DFT results

Crystal, System, Theory, Remark, Initial-state Ga 1s core-level shift (CLS) from the mean Ga binding energy in the defect-free film [eV], Initial-state chemical shift of the Ga 1s XPS binding energy from the same atom's defect-free value [eV]
amorphous InGaZnO4 generated with a cooling rate of 270 K/ps, "Ga atom (bonded to 4 O; 2.62 Å from the defect) at interstitial H (charge +1; as a hydroxyl; nearest metals Zn at 2.3 Å, In at 2.6 Å, Ga at 2.6 Å, Zn at 2.7 Å and In at 3.0 Å)", r²SCAN, "not checked against measurements; a learned potential made the glass; without the cell's charged background, about 0.2 eV higher per unit of positive charge; with the core hole its sign may differ", 0.13, -0.20
amorphous Ga2O3, "Ga atom (bonded to 4 O; 3.82 Å from the defect) at an O vacancy (charge 0; the missing O was bonded to 4 Ga; nearest metals Ga at 1.4 Å, Ga at 2.0 Å, Ga at 2.1 Å, Ga at 2.2 Å and Ga at 3.4 Å)", r²SCAN, not checked against measurements; a learned potential made the glass; with the core hole its sign may differ, -0.41, -0.13
a-InGaZnO (In:Ga:Zn = 2:1:1), "Ga atom (bonded to 5 O; to 4 O without the defect; 3.38 Å from the defect) at an O vacancy holding one H (charge -1; as H on metal; the missing O was bonded to 2 In and 2 Zn; nearest metals Zn at 1.5 Å, Zn at 2.1 Å, In at 2.5 Å, In at 2.5 Å and In at 2.9 Å)", r²SCAN, "not checked against measurements; a learned potential made the glass; it may ionize in a larger cell; metals trap two of the electrons, and in HSE06 such forms are almost never as stable as charge +1; includes a lasting rearrangement of the glass; without the cell's charged background, about 0.2 eV higher per unit of positive charge; with the core hole its sign may differ", -0.10, 0.20
a-InGaZnO (In:Ga:Zn = 4:2:3), "Ga atom (bonded to 4 O; to 5 O without the defect; 2.50 Å from the defect) at an O vacancy (charge +2; the missing O was bonded to 2 In, 1 Ga and 1 Zn; nearest metals Zn at 2.0 Å, In at 2.3 Å, In at 2.4 Å, Ga at 2.5 Å and Ga at 2.7 Å)", r²SCAN, "not checked against measurements; a learned potential made the glass; without the cell's charged background, about 0.2 eV higher per unit of positive charge; with the core hole its sign may differ", 0.41, 0.09
amorphous In-Ga-Zn oxide (In:Ga:Zn = 1:3:6), "Ga atom (bonded to 4 O; 2.83 Å from the defect) at an O vacancy holding one H (charge +1; as H on metal; the missing O was bonded to 1 Ga and 3 Zn; nearest metals Zn at 1.8 Å, Zn at 1.9 Å, Zn at 2.3 Å, Ga at 2.8 Å and Zn at 3.3 Å)", r²SCAN, "not checked against measurements; a learned potential made the glass; without the cell's charged background, about 0.2 eV higher per unit of positive charge; with the core hole its sign may differ", 0.45, 0.56
a-InGaZnO (In:Ga:Zn = 2:3:1), "Ga atom (bonded to 5 O; 3.91 Å from the defect) at an O vacancy (charge 0; the missing O was bonded to 1 In, 1 Ga and 1 Zn; nearest metals Ga at 1.4 Å, Zn at 2.0 Å, In at 2.0 Å, In at 3.3 Å and Zn at 3.4 Å)", r²SCAN, not checked against measurements; a learned potential made the glass; with the core hole its sign may differ, 0.11, -0.06
a-InGaZnO (In:Ga:Zn = 1:2:1), "Ga atom (bonded to 4 O; to 5 O without the defect; 3.85 Å from the defect) at an O vacancy (charge +2; the missing O was bonded to 1 In, 2 Ga and 1 Zn; nearest metals Ga at 2.4 Å, Zn at 2.5 Å, In at 2.5 Å, Ga at 2.8 Å and Ga at 3.6 Å)", r²SCAN, "not checked against measurements; a learned potential made the glass; without the cell's charged background, about 0.2 eV higher per unit of positive charge; with the core hole its sign may differ", -0.01, 0.02